A neutral Se interstitial in Zr2SnPtSe8 in P3m1 (36-atom cell, from the pure elements) was studied in MACE-MPA-0 (machine-learned potential) (remark: doubtful: it includes the strain energy of another functional's geometry), where its formation enthalpy equals 1.43 eV.
Neutral Hᵢ in Y₃Ni₂Zn in P4/mmm (24-atom cell, from the pure elements) was studied in OFR2 (remark: doubtful: it includes the strain energy of another functional's geometry), where its formation enthalpy equals -0.55 eV.
Within PBEsol, neutral Cu_La in La₂Ir₃CuP₄ in P4̄m2 (30-atom cell, from the pure elements) is found to have a formation enthalpy of 5.01 eV.
Neutral Hᵢ in Pd₄GeSe₈ in R3̄m (26-atom cell, from the pure elements) was studied in PBEsol, where its formation enthalpy equals 0.24 eV.
Neutral V_La in MgLaSn in P31m (27-atom cell, from the pure elements) was studied in r2SCAN, where its formation enthalpy equals 2.17 eV.
Neutral Gaᵢ in CsFeGaF₆ in P312 (27-atom cell, from the pure elements) was studied in r2SCAN, where its formation enthalpy equals 3.27 eV.
Neutral Hᵢ in Nb₂CN in P3m1 (32-atom cell, from the pure elements) was studied in PBEsol, where its formation enthalpy equals 1.57 eV.
Within HSE06, a neutral Rh-on-Nb antisite in Nb6WRh in Pm-3 (32-atom cell, from the pure elements) (remark: doubtful: it includes the strain energy of another functional's geometry) is found to have a formation enthalpy of -0.57 eV.
A neutral Ir vacancy in MgTiIrRh in F-43m (32-atom cell, from the pure elements) was studied in PBEsol, where its formation enthalpy equals 2.67 eV.
Neutral v_S (next to 2 Ti and 1 V) in V₂TiMoS₈ in Pmm2 (24-atom cell, from the pure elements) was studied in r²SCAN+D3(BJ), where its formation enthalpy equals 1.70 eV.
Within HSE06, neutral V_Hf (12-fold site) in Hf₃Ni₄Si₄ in Immm (33-atom cell, from the pure elements) (remark: doubtful: it includes the strain energy of another functional's geometry) is found to have a formation enthalpy of 4.51 eV.
Neutral Ga_Ag in Ag₂InGaTe₄ in I4̄2m (32-atom cell, from the pure elements) was studied in LDA (remark: doubtful: it includes the strain energy of another functional's geometry), where its formation enthalpy equals 0.41 eV.
Neutral V_Al (site 2 of 3) in In₃Al₃N₄P₂ in P1 (24-atom cell, from the pure elements) was studied in PBEsol, where its formation enthalpy equals 3.10 eV.
Neutral V_La (12-fold site) in La₂Ag₂Sn₃ in P2₁/m (28-atom cell, from the pure elements) was studied in PET-OMat-S (machine-learned potential), where its formation enthalpy equals 3.12 eV.
Within GAM, a neutral Sn-on-Pb antisite (site 3 of 6) in Pb6Sn2Se7Te in Pm (32-atom cell, from the pure elements) (remark: doubtful: it includes the strain energy of another functional's geometry) is found to have a formation enthalpy of 0.14 eV.
A neutral P vacancy in La3PSe2 in Immm (30-atom cell, from the pure elements) was studied in MACE-MPA-0 (machine-learned potential), where its formation enthalpy equals 3.98 eV.
A neutral Al vacancy (site 2 of 2) in Al4TiGeO10 in Amm2 (48-atom cell, from the pure elements) was studied in HSE06, where its formation enthalpy equals 13.34 eV.
Neutral V_In (site 1 of 2) in Y₁₂In₃Al in P4/mmm (32-atom cell, from the pure elements) was studied in PBEsol, where its formation enthalpy equals 3.86 eV.
Within MACE-MPA-0 (machine-learned potential), neutral Bᵢ in Ni₃Cu in I4/mmm (32-atom cell, Ni-rich) is found to have a formation enthalpy of -0.50 eV.
Neutral V_Y (11-fold site) in Y₆Ga₂Al in P6̄2m (27-atom cell, from the pure elements) was studied in SOGGA (remark: doubtful: it includes the strain energy of another functional's geometry), where its formation enthalpy equals 2.25 eV.
Within PBEsol, a neutral Ir vacancy in MgIrAgIn in F-43m (32-atom cell, from the pure elements) (remark: doubtful) is found to have a formation enthalpy of 0.10 eV.
Neutral V_Ca (next to 2 Ca and 6 In) in Ca₄In₃ in R3̄ (28-atom cell, In-rich) was studied in PBEsol, where its formation enthalpy equals -0.10 eV.
A neutral Pd vacancy in TiPdGe in F-43m (48-atom cell, from the pure elements) was studied in LAK (remark: doubtful: it includes the strain energy of another functional's geometry), where its formation enthalpy equals 1.62 eV.
Within SCAN+rVV10, neutral V_Mo in HfMoN in P3m1 (27-atom cell, from the pure elements) (remark: doubtful: it includes the strain energy of another functional's geometry) is found to have a formation enthalpy of 1.95 eV.
Neutral V_Sb (next to 3 Cu) in Ba₂PtCuSb₂ in P6̄m2 (24-atom cell, from the pure elements) was studied in PET-MAD-S 1.6 (machine-learned potential), where its formation enthalpy equals 3.31 eV.
Neutral Mg_Ti in MgTi₃C in Pm3̄m (40-atom cell, from the pure elements) was studied in HSE06 (remark: doubtful: it includes the strain energy of another functional's geometry), where its formation enthalpy equals 1.40 eV.
Within SevenNet-l3i5 (machine-learned potential), neutral Pt_Al (next to 6 Al, 6 Ni and 2 Pt) in PtNi₅Al₆ in Pmmm (24-atom cell, from the pure elements) is found to have a formation enthalpy of 0.47 eV.
Neutral V_Ga in MoNi₉Ga₂ in P4/mmm (48-atom cell, from the pure elements) was studied in r²SCAN+SOC (remark: doubtful: it includes the strain energy of another functional's geometry), where its formation enthalpy equals 3.02 eV.
Within PBEsol, neutral Cdᵢ in KAg₃CdC₆N₆ in P312 (34-atom cell, from the pure elements) (remark: doubtful: it relaxed to a cell whose proportions differ from the given one's by over 8%) is found to have a formation enthalpy of 0.90 eV.
Within r²SCAN+SOC, neutral Pd_Sr (16-fold site) in Sr₃Pd₈Au in C2/m (36-atom cell, from the pure elements) (remark: doubtful: it includes the strain energy of another functional's geometry) is found to have a formation enthalpy of 2.58 eV.
Within GAM, neutral V_Li in LiBaBi in P4/nmm (24-atom cell, from the pure elements) is found to have a formation enthalpy of 0.72 eV.
Neutral Cd_Li in Li₂CdGe in Fm3̄m (32-atom cell, from the pure elements) was studied in MACE-MPA-0 (machine-learned potential), where its formation enthalpy equals 0.85 eV.